Simulation summary

orthorhombic Fe1 S1 Te1 (Pmn21, No. 31) was studied in MACE-MPA-0 (machine-learned potential) (remark: doubtful: it relaxed to a cell whose proportions differ from the given one's by over 8%), where its bulk modulus B equals 78 GPa.

Within PBE+D3(BJ), Ta_W (site 3 of 3) in hexagonal ordered WS1.5Se0.5 (P-6m2, No. 187) (x_Ta = 8.33%) (remark: doubtful) is found to have a total spin moment per cell of 0.374 μB and a maximum site-projected spin moment of 0.075 μB.

Se_F in hexagonal F1 H4 P1 (P63mc, No. 186) (sublattice concentration 1/6) was studied in PW91 (remark: doubtful: it includes the strain energy of another functional's geometry), where its substitution energy equals 4.68 eV.

BaSrS3 (I41md) was studied in r²SCAN (remark: doubtful), where its m_e* equals 0.66 m0.

A sheet of CrSiTe3 (R-3) (1 layer) was studied in PET-OMat-S (machine-learned potential) (remark: doubtful: it includes the strain energy of another functional's geometry), where its formation energy per atom equals -0.19 eV atom⁻¹.

Within PET-OMAD-S (machine-learned potential), rhombohedral Hg1 Se3 Te2 Zn4 (R3m, No. 160) (remark: without LO-TO splitting) is found to have a highest-frequency Γ mode without LO–TO splitting of 230 cm⁻¹.

Within SevenNet-0+D3(BJ) (machine-learned potential), an isolated sheet of trigonal Ga1 S1 Se1 Tl1 (P3m1, No. 156) (1 monolayer) is found to have a formation energy per atom of -0.32 eV atom⁻¹.

A (110) thin film of Bi1 Na1 (t_film ≈ 12 Å, surface ∥ parent {100}_cubic) was studied in GGA-PBEsol, where its WF equals 3.55 eV.